RPBE at r2SCAN's lattice predicts that a sulfur–magnesium defect pair (SO–MgSi) in α-quartz silicon dioxide (charge +2, C1 symmetry, local vibrational mode: the only one, mainly a stretch of O-S, in a phonon gap) (remark: its lab check passed, but had no case like this; may lie within the host's longitudinal optical band) has a mode frequency (harmonic) of 846 cm-1.